| crystal | space group | system | functional | remark | result |
|---|---|---|---|---|---|
| AlB3P4 | R3m | N_P center (site 3 of 4), site fraction 1/16 | HSE06 hybrid DFT | - | substitution energy -2.32 eV |
| CuGa2PSeS | C222_1 | - | HSE06 hybrid DFT | - | volume 20.5 Å³/atom |
| 1T-VSe2 | - | I_Se center, site fraction 1/18 | DFT-LDA | - | density of states within about 0.4 eV of the Fermi level 0.742 states/eV per atom; spin polarisation near the Fermi level 4.72 %; net spin moment of the cell 1.355 μB; largest spin moment on one atom 0.339 μB |
| Sc2InN | P63/mmc | - | r2SCAN meta-GGA | - | lattice constant a 3.267 Å; lattice constant c 14.84 Å; density 5.296 g/cm³; mean distance to the nearest neighbour 2.461 Å; shortest distance between two atoms 2.235 Å |
| BaCuAs(001) slab | P2_13 | film thickness 9.9 Å | HSE06 hybrid DFT | - | ionization energy 3.26 eV |
| ZrPd2Si2(010) slab | Cmc2_1 | film thickness 22.4 Å | GAM | - | density of states within about 0.2 eV of the Fermi level 0.453 states/eV per atom |
| Hf2TiPd4As4 | P1 | neutral Hf_As center (next to 2 Hf, 4 Pd and 2 Ti), 33-atom supercell | r2SCAN meta-GGA | - | theoretical gap between filled and empty levels 0.000 eV |
| KNCO | R3m | Ge_N center, site fraction 1/16 | DFT (PBEsol) | - | substitution energy 4.31 eV |
| Sn2SO3 | R-3m | - | r2SCAN meta-GGA | - | density 5.309 g/cm³; mean distance to the nearest neighbour 2.178 Å; lattice constant a 6.727 Å; lattice constant c 15.20 Å; mean distance from S to its 3 nearest neighbours 2.531 Å; mean distance from O to its 3 nearest neighbours 2.114 Å |
| CsPdBr3 | C2/m | (010) surface, 21.4 Å film | HSE06 hybrid DFT | - | electron affinity 4.36 eV |
| InAt3 | C2/m | - | MS-B86bl | - | hole mass (harmonic mean over directions) 1.038 m_e |
| SnGeSc4Te8 | C222 | - | rSCAN | - | mean electron effective mass 0.48 m_e |
| Rb2HfF6 | P-3m1 | Cs_Rb center, site fraction 1/6 | DFT (PBEsol) | - | substitution energy -0.05 eV |
| MgCdZn2Te4 | Cm | - | PET-OMat-S+D3(BJ) (machine-learned potential) | - | volume 31.0 Å³/atom |
| ordered CdS0.4Se0.6 | Cm | - | PET-MAD-S 1.6 (machine-learned potential) | - | volume 27.4 Å³/atom |
| MnBiVO5 | P1 | - | HSE06 hybrid DFT | - | lattice constant a 5.396 Å; lattice constant b 6.952 Å; lattice constant c 7.038 Å |
| Al6P5Sb(100) slab | C2 | film thickness 17.7 Å | r2SCAN+D3(BJ) | - | surface energy 1.16 J/m2 |
| ScGe3 | Cmcm | neutral B_i center, 32-atom supercell | HISS | - | density of states within about 0.4 eV of the Fermi level 0.223 states/eV per atom |
| La3Co2Sn7 | P2/m | Ni_Co center, site fraction 1/4 | DFT (PBEsol) | - | lattice constant a 4.578 Å; lattice constant b 4.564 Å; lattice constant c 13.89 Å; mean distance from the doped site to its 5 nearest neighbours 2.515 Å; change in volume per atom 0.119 % |
| Ni2AgIn2 | P-3m1 | - | HISS | - | theoretical band gap 0.00 eV |
| Mg2TiGa | P4/mmm | - | rMS-RPBEl | - | density of states within about 0.4 eV of the Fermi level 0.547 states/eV per atom |
| TaRu5Si4(110) slab | P4/mmm | film thickness 8.2 Å | r2SCAN+D3(BJ)-ATM+SOC | - | density of states within about 0.2 eV of the Fermi level 0.396 states/eV per atom |
| BaSb | P-62m | K_Ba center (site 2 of 2), site fraction 1/18 | SG4 | doubtful: it includes the strain energy of another functional's geometry | substitution energy 1.80 eV |
| In3Ga5As7Sb | P1 | Al substituting for Ga (site 2 of 5), 1 in 10 | HSE06 hybrid DFT | doubtful: it includes the strain energy of another functional's geometry | substitution energy -0.33 eV |